First-principles data

* GaAl₄PAs₄ (010) surface (Cm), film 4.0 angstroms in thickness: HISS E_vac − E_VBM 6.43 eV
* Ti2PdZn (I4/mmm), (100) surface, 7.7 Å film: PBEsol specific surface energy 1.86 J m-2
* Ti₃Te (P1), Se substituting for Te, 1 out of 8: r²SCAN substitution energy E_sub -1.00 eV
* Ca₂CuO₃ (Immm), Bi substituting for Ca, 1 out of 10: PBEsol near-Fermi-level density of states (DOS, window half-width ≈ 0.4 eV) 0.180 states/eV per atom
* Pd2In (Pnma), (100) surface, 5.6 Å film: r²SCAN specific surface energy 1.29 J m-2
* Ti₃Mo₅ (010) surface (C2/m), film 4.5 angstroms in thickness: PBEsol near-Fermi-level density of states (DOS, window half-width ≈ 0.2 eV) 1.565 states/eV per atom
* TiPtNiZn (100) surface (I-4m2), film 7.6 angstroms in thickness: LDA calculated bandgap 0.00 eV
* HfZrSn (001) surface (Pnma), film 13.6 angstroms in thickness: PBEsol specific surface energy 1.87 J m-2
* Fe3Pt2Ni (C2/m), (100) surface, 6.4 Å film: LDA+SOC vacuum work function 5.47 eV
* ordered Ag₃In₀.₅Al₀.₅ (P4/mmm), Pb substituting for Ag (next to 8 Ag, 2 Al and 2 In), 1 out of 24: SevenNet-0 (machine-learned potential) substitution energy E_sub 0.71 eV
* Pd₆ZnBi (P4/mmm), Mg substituting for Bi, 1 out of 4: r²SCAN near-Fermi-level density of states (DOS, window half-width ≈ 0.4 eV) 0.705 states/eV per atom
* Zr₆IrCu₅ (010) surface (Cmmm), film 6.8 angstroms in thickness: r²SCAN calculated bandgap 0.00 eV
* CrRuIrGa, (110)-oriented slab, thickness ≈ 10 Å, Mn substituted for the outermost Cr: r²SCAN magnetic moment per atom 0.71 μB per atom
* MgC₂ (110) surface (P4₂/mnm), film 5.5 angstroms in thickness: HSE06 CBM depth below vacuum 2.73 eV
* YbCeSe₃ (110) surface (Cmcm), film 15.2 angstroms in thickness: MS0 (remark: 4f levels left out) CBM depth below vacuum 4.94 eV
* ordered Sn₀.₅Ge₀.₅N (Ima2): HSE06 conduction-band effective mass 0.26 m0
* Ca2PtAu (P21/m), (110) surface, 10.2 Å film: r²SCAN specific surface energy 1.08 J m-2
* In₃Al₂AsSb₄ (Imm2), neutral Sb antisite on the In site (site 3 of 3), calculated in a cell of 30 atoms: AK13 (remark: doubtful) calculated widest DOS gap near the Fermi level EF 0.426 eV
* MgPbS2 (R-3m): PBEsol E_form -0.97 eV per atom
* MnAl6Si2 (P-62m): r²SCAN second-order elastic constant C33 128.1 GPa, second-order elastic constant C44 68.72 GPa, Hill-averaged Poisson ratio 0.252, longitudinal sound velocity vl (polycrystalline) 7.470 km s⁻¹, vt (polycrystal) 4.300 km s⁻¹, θD from the mean sound velocity 574.9 K
* RuAg2Zn5 (Fmmm), neutral Ru vacancy, 32-atom cell: HSE12 near-Fermi-level density of states (DOS, window half-width ≈ 0.4 eV) 0.245 states/eV per atom
* SnHgS2 (P3m1), Br substituting for S (site 1 of 2), 1 in 18: PBEsol substitution energy E_sub 0.00 eV
* La2Au3Zn4Ga (P-4m2), neutral Au vacancy (4-fold site), 30-atom cell: r2SCAN-L near-Fermi-level density of states (DOS, window half-width ≈ 0.4 eV) 0.610 states/eV per atom
* Mg₂Cu₄Si₂S₂SbTe₅ (P1), dopants on nearby sites: r²SCAN minimum Sb–Sb separation 3.552 angstrom
* MgSiO3 post-perovskite (Cmcm), Be substituting for Mg, 1 in 6: DD-RSH-CAM calculated widest DOS gap near the Fermi level EF 8.665 eV, calculated occupied-unoccupied gap 8.665 eV [experiment: undoped MgSiO3 (enstatite, Pbca): band gap 8.8 eV (300 K, normal-incidence specular reflectance)]
* NaAu3TiTe4 (P-43m): HISS calculated widest DOS gap near the Fermi level EF 1.667 eV, calculated occupied-unoccupied gap 1.667 eV
* BaIr2In5 (Immm), (010) surface, 11.8 Å film: PBEsol near-Fermi-level density of states (DOS, window half-width ≈ 0.2 eV) 0.542 states/eV per atom
* Ti₃Sn₂N₅ (C2/m): PBEsol length of lattice vector a 11.62 angstrom, b lattice parameter 3.073 angstrom, c lattice constant 7.736 angstrom, calculated density 6.299 g/cm3, avg. NN distance rNN 2.039 angstrom, conventional-cell β 120.6 deg
* CaBi₂O₄ (010) surface (Fdd2), film 6.0 angstroms in thickness: r²SCAN calculated minimum direct band gap 2.896 eV
* YSc₂Al₃N₆ (P-3m1), neutral vacancy on the Sc sublattice, calculated in a cell of 48 atoms: SCAN+rVV10 (remark: doubtful: the moment doesn't fit the electron count, so bands are partly filled on this k-mesh) calculated widest DOS gap near the Fermi level EF 0.372 eV, calculated occupied-unoccupied gap 0.000 eV
* YCo₄Sn₂Ge₄ (I-42m): SevenNet-l3i5 (machine-learned potential) E_form -0.37 eV per atom
* Mg₄Y₃Cu₂ (100) surface (C2/m), film 7.7 angstroms in thickness: LDA (remark: doubtful: it includes the strain energy of another functional's geometry) specific surface energy 0.99 J m-2